DFT results

Q: What does r²SCAN give for N on O's site in wurtzite ZnO (space group P63mc) (net spin 2 μB at charge +1 and 1 μB at charge 0) (remark: one charge is never the lowest (negative U); one charge would lose its carrier to a band; from an extrapolated curve; such barriers missed their lab check, and real ones can be far lower)?
A: The ΔE_b for electron capture, q = +1 (classical, from potential energy curves along the configuration coordinate) is 0.97 eV, the ΔE_b for e⁻ capture (Marcus), initial charge state +1 is 1.07 eV and the Marcus hole-capture barrier, q = 0 is 0.13 eV.

Q: What does LAK on r2SCAN geometries give for a Zn atom (bonded to 4 O at 1.88 to 2.09 Å) in amorphous InGaZnO4 (cooled at 270 K/ps) (defect-free, quenched sample 2) (remark: such values missed their lab check; a learned potential made the glass)?
A: The QCC C_Q for Zn-67 is -27.9 MHz.

Q: What does ωB97M-V/SMD//B3LYP-D4 give for the second transition state in the aqueous cleavage of the Si-O bond of Si(CH3)(OH)2-OSiH3 (a cluster model of a low-k organosilicate) by water (helped by ethylenediamine) (3 further explicit waters, etchant at 1 mol/L, associative path; at this point: Si-O breaks)?
A: The Si-O WBO (bond to leaving group) is 0.24, the IAO atomic charge at the Si centre is 1.78 e and the partial charge on the leaving oxygen from intrinsic atomic orbital analysis is -1.04 e.

Task: estimate the RPBE ΔSCF on r2SCAN+rVV10 geometries result for a surface Cu atom (bonded to 9 Cu, and to O of the adsorbate; 0.1 Å above the adsorbate-free surface's top heavy atom) beside intact adsorbed BuOH on adsorbate-free Cu (111) facet (coverage = 1.14/nm2) (remark: its lab check passed, but had no case like this).
Answer: Cu 2p3/2 core-level binding energy relative to E_F (calibrated against one experimental peak) 932.44 eV and XPS chemical shift of Cu 2p3/2 from the substrate component -0.37 eV

Q: What does PBEsol ΔSCF on r2SCAN+rVV10 geometries give for an O atom (bonded to C, and to 2 Mo of the surface; one of 2 alike) of intact adsorbed tricarbonyl(2,3-dimethylbutadiene)ruthenium on bare Mo(110) (coverage 0.89 per nm²) (remark: its lab check passed, but had no case like this; at best metastable, as a reacted form is lower)?
A: The O 1s core-level binding energy relative to E_F (calibrated against one experimental peak) is 531.54 eV.

Q: What does rev-vdW-DF2 on r2SCAN+rVV10 geometries give for the reaction Si-N + HBr → Si-Br + H-N of one molecule with one Si-N bond in hydrogenated amorphous silicon carbonitride (SiCN:H) with 39% H (modelled as Si36N22C28H54) (at one 1.76 Å bond picked as typical, with the attacked Si bonded to 1 H, 1 N and 2 C, and the leaving N to 3 Si at angles of 106° and 117° to the bond) (remark: not checked against measurements; the glass is a bond-switching model)?
A: The insertion energy of the intact molecule from the gas phase to a site beside the bond in the empty glass is 0.33 eV.

Task: estimate the optB88-vdW//rev-vdW-DF2 result for the bromine adatom on the TiSi (210) facet terminated by Si (axis convention b < c < a) (remark: the same calculation in rev-vdW-DF2 missed its lab check).
Answer: adsorption energy, with more negative values meaning stronger binding -3.27 eV and formation energy relative to HBr(g) and H2(g) -1.65 eV

Q: What does DLPNO-CCSD(T)/CBS//B3LYP-D4 plus ωB97M-V/SMD solvation with no outer waters and a literature proton hydration energy give for the aqueous equilibrium C2H10N2²⁺ ⇌ C2H9N2⁺ + H⁺ (ligand, in any protonation state: ethylenediamine) (remark: the same calculation in ωB97M-V/SMD missed its lab check; the method's mean absolute error on like measurements is 3.2 log units)?
A: The pKa value at 25 °C is 4.8.

Q: What does r2SCAN+rVV10 give for one NH3 molecule in borophosphosilicate glass (BPSG) with 3 B and 2 P atoms per 14 Si atoms (Si28B6P4O75 cell) (remark: not checked against measurements; the glass is a bond-switching model; in some cells a lower path may be missing, or a structure isn't fully relaxed, or the barrier is only a lower bound for its path)?
A: The median migration energy E_m of 5 model cells (deepest site to the peak of the lowest-barrier path across the glass) is 1.52 eV and the ZPE-corrected diffusion barrier (highest point on the lowest-barrier path through the glass, relative to the most stable site, median of 5 cells) is 1.43 eV.

Task: estimate the r2SCAN+rVV10 result for AlCl3 adsorbed on monolayer WS2 (freestanding) (adsorbed as the whole molecule, 0.72 per square nanometre).
Answer: Q_Bader(adsorbate), net 0.01 e and vacuum level shift upon adsorption 0.69 eV

Task: estimate the r2SCAN ΔSCF result for a vacancy of Be next to a vacancy of O in wurtzite BeO (space group P63mc) (charge -2, atom: Be with 3 O at 1.69 to 1.71 Å, 1.5 Å from the defect) (remark: such values missed their lab check, which had only other elements).
Answer: E_B(Be 1s) − E_B(Be 1s, perfect crystal) -2.05 eV, initial-state term of ΔE_B(Be 1s) (defective minus perfect crystal) -1.16 eV and final-state contribution to the Be 1s core-level shift relative to the perfect crystal -0.89 eV

Q: What does rev-vdW-DF2//r2SCAN+rVV10 give for the reaction O-H* + Ru(tmm)(CO)3 → O-Ru(CO)3(tmm·H)* (Ru(tmm)(CO)3 = tricarbonyl(trimethylenemethane)ruthenium) at a full inhibitor layer of (dimethylamino)trimethylsilane (bound by SiMe3(NMe2) + H* → SiC3H9* + C2H7N; 2.5 per nm²), less one molecule per cell, on amorphous Si2N2O functionalized with NH2 at 1.7/nm², OH at 3.4/nm² and NH at 3.4/nm² (slab cell with a surface area of 1.18 nm²) (remark: not checked against measurements; its edge-sharing tetrahedra may be unusually reactive; one patch of a glass that a learned potential made; the slab has a lower form)?
A: The ΔE_TS (vs. separated reactants) is 1.76 eV, the E_TS − E_IS, with the adsorbed state as initial state (IS) is 2.26 eV, the change in transition-state energy due to the inhibitor (inhibited − uninhibited, most favorable site on each) is 1.36 eV and the ΔE_rxn (separated reactants → adsorbed products) is 0.78 eV.